Computed values

| Compound | Space group | Case | Functional | Remark | Result |
|---|---|---|---|---|---|
| Au1 Te2 Y1 | Amm2 | - | r²SCAN+SOC | The undoped crystal's own electrons and holes change the coefficient by 10 μV/K or more up to 10²¹ per cm³ at 300 K, up to 10²¹ at 600 K and up to 10²¹ at 900 K, and the second set's often at heavier doping and lower temperature too. Those values, of which some even have their sign reversed, hang on the overlap, and on giving electrons and holes the same relaxation time. r2SCAN can close a real gap. HSE06 gives these bands no gap | intrinsic Seebeck coefficient at 300 K with DOS scattering -3 μV/K; intrinsic Seebeck coefficient at 600 K with DOS scattering -6 μV/K; intrinsic Seebeck coefficient at 900 K with DOS scattering -11 μV/K |
| La2Be2O5 (lanthanum beryllate) | C2/c | - | r²SCAN | - | highest polar longitudinal optical phonon frequency 909 cm-1 |
| Ag3AsS4 (silver thioarsenate) | Pmn2_1 | holes | HSE06+SOC | - | thermoelectric power at 300 K and a carrier density of 1e+18 cm⁻³ 541 μV/K; thermoelectric power at 300 K and a carrier density of 1e+19 cm⁻³ 347 μV/K; thermoelectric power at 300 K and a carrier density of 1e+20 cm⁻³ 180 μV/K; thermoelectric power at 300 K and a carrier density of 1e+21 cm⁻³ 71 μV/K |
| Bi1 Ge1 Te3 | C2/m | - | HSE06+SOC | - | thermoelectric power of the undoped crystal along its least conducting principal axis at 300 K 81 μV/K; thermoelectric power of the undoped crystal along its least conducting principal axis at 600 K 78 μV/K; thermoelectric power of the undoped crystal along its least conducting principal axis at 900 K 83 μV/K |
| SrY2O4 (strontium yttrium oxide) | Pnma | conduction-band electrons | HSE06+SOC | - | largest ratio of power factor to scattering time at 300 K 4.0 ×10¹⁰ W/(m K² s); largest ratio of power factor to scattering time at 600 K 11 ×10¹⁰ W/(m K² s); largest ratio of power factor to scattering time at 900 K 19 ×10¹⁰ W/(m K² s) |
| Cs2CaEuBi2 | P-4m2 | - | r²SCAN+rVV10 | - | root-mean-square displacement of Cs along one axis at 298 K 0.190 Å; root-mean-square displacement of Ca along one axis at 298 K 0.137 Å; root-mean-square displacement of Eu along one axis at 298 K 0.135 Å; root-mean-square displacement of Bi along one axis at 298 K 0.137 Å |
| C3H5Cl3MnN2 | C2/c | - | r²SCAN+rVV10 | - | average frequency weighted by the Mn partial VDOS 145 cm-1; average frequency weighted by the C partial VDOS 846 cm-1; average frequency weighted by the N partial VDOS 788 cm-1; average frequency weighted by the H partial VDOS 1643 cm-1; average frequency weighted by the Cl partial VDOS 158 cm-1 |
| O1 Si1 Sr3 | Imma | - | r²SCAN+rVV10 | has imaginary modes | most imaginary phonon frequency -25 cm-1; highest phonon frequency ω_max 382 cm-1; frequency of the uppermost LO branch as q → 0 363 cm-1 |
| As1 Au1 Ca1 | P6_3/mmc | holes | r²SCAN+SOC | The undoped crystal's own electrons and holes change the coefficient by 10 μV/K or more up to 10²⁰ per cm³ at 300 K, up to 10²⁰ at 600 K and up to 10²⁰ at 900 K, and the second set's often at heavier doping and lower temperature too. Those values hang on the overlap, and on giving electrons and holes the same relaxation time. r2SCAN can close a real gap | thermoelectric power at 300 K and a carrier density of 1e+18 cm⁻³ 29 μV/K; thermoelectric power at 300 K and a carrier density of 1e+19 cm⁻³ 30 μV/K; thermoelectric power at 300 K and a carrier density of 1e+20 cm⁻³ 21 μV/K; thermoelectric power at 300 K and a carrier density of 1e+21 cm⁻³ 14 μV/K |
| As1 Mg2 P3 Si2 | C2 | - | r²SCAN | - | mean energy of the longitudinal polar phonons 52 meV |
| MgZrIrIn | F-43m | at 300 K | r²SCAN | - | 50% thermal conductivity accumulation frequency at 100 nm grain size 67 cm-1; 90% thermal conductivity accumulation frequency at 100 nm grain size 139 cm-1 |
| Al1 O8 Sr4 Ta1 | Cmmm | - | r²SCAN | without LO-TO splitting | highest phonon wavenumber at q = 0 (without LO–TO splitting) 854 cm-1 |